Crystal  Symmetry  Case  measured  Method  Remark  γ_surf [J m-2]
TaNb2N3  P-6m2  (11-20) surface, 7.3 Å film  -  PBEsol  -  3.28
NiO₂Sr(001) surface  Cmcm, No. 63  7.4 Å film  -  LDA  doubtful: it includes the strain energy of another functional's geometry  1.45
Pb4SSe2Te  C2/m  (100) surface, 7.1 Å film  -  PBEsol  -  0.65
α-cristobalite O₂Si(001) surface  -  8.8 Å film  O2Si (phase not stated): mean surface energy 0.307 J/m² (silica)  r2SCAN  doubtful: it includes the strain energy of another functional's geometry  2.20
HgSn₃(0001) surface  P6₃/mmc, No. 194  8.2 Å film  -  PET-OMAD-S (machine-learned potential)  -  0.32
MgNiO₂(112̄0) surface  R3̄m, No. 166  4.5 Å film  -  PET-OMat-S (machine-learned potential)  -  2.20
PdTe₂(001) surface  Pa3̄, No. 205  6.6 Å film  -  PBEsol  -  0.35
cristobalite-like GeSe₂(110) surface  I4̄2d, No. 122  14.3 Å film  -  r2SCAN  doubtful: it includes the strain energy of another functional's geometry  0.49
CoNiAl2  P4/mmm  (110) surface, 6.0 Å film  -  MACE-MPA-0 (machine-learned potential)  -  1.78
cubic AlP(110) surface  -  11.7 Å film  -  MACE-MPA-0 (machine-learned potential)  -  0.85
GaInP₂(112̄0) surface  P3m1, No. 156  4.0 Å film  -  PET-OMat-S (machine-learned potential)  -  0.45
TaW₂(001) surface  Fmmm, No. 69  6.8 Å film  -  PBEsol  doubtful: it includes the strain energy of another functional's geometry  3.65